PBEsol ΔSCF on r2SCAN+rVV10 geometries gives a surface Hf atom (bonded to 6 O, and to F of the adsorbate; 1.8 Å below the adsorbate-free surface's top heavy atom) beside intact adsorbed TiF4 on non-crystalline HfO$_{2}$ carrying 6.7 OH per nm² of surface (adsorbed at a surface density of 0.84 × 10¹⁴ per cm²) (remark: its lab check passed, but had no case like this; one small patch, and a learned potential made the glass; partly dissociated, with a bond stretched by over 18%; a bond of the surface opens; less sure for a transition metal in a compound) a core-level Hf 4f7/2 binding-energy shift (relative to the substrate's own line) of 0.63 eV.